Task: estimate the rSCAN result for Hf₃MoN in Pm3̄m.
Answer: D(E) averaged from about 0.2 eV below to about 0.2 eV above EF 0.488 states/eV per atom